First-principles data

Formula & Case & Functional & Spin density integrated over the atom's Voronoi cell [electrons] \\
\hline
Si & Ti_i, charge +1, spin 3/2, about Td symmetry, nucleus: Si with 4 Si at 2.35 to 2.36 Å, 5.95 Å from the atom with the most spin, mean of 12 alike & PBEsol on HSE06 geometries & 0.008 \\